Simulation summary

Cu2HgSiS2Se2 (C2), V substituting for Si, 1 in 4
functional: PBEsol
remark: doubtful: the moment doesn't fit the electron count, so bands are partly filled on this k-mesh
net spin moment of the cell: 0.778 μB
largest spin moment on one atom: 0.800 μB

Co<sub>2</sub>ZrSi<sub>2</sub> (I4/mmm, tetragonal), Cd substituting for Zr, 1 in 5
functional: MACE-MPA-0 (machine-learned potential)
substitution energy: 3.42 eV